Computed values

DFT-r2SCAN gives In3GaAs2NSb in Cm, monoclinic (remark: doubtful: the cell and its end members may not have kept one structure) a ΔH_mix relative to In3GaAs3Sb (Cm) and In3GaN3Sb (Cm) of 136.5 meV atom⁻¹.
DFT-PBEsol gives In3GaAsN2Sb in Cm, monoclinic (remark: doubtful: the cell and its end members may not have kept one structure) a ΔH_mix relative to In3GaAs3Sb (Cm) and In3GaN3Sb (Cm) of -9.939 meV atom⁻¹.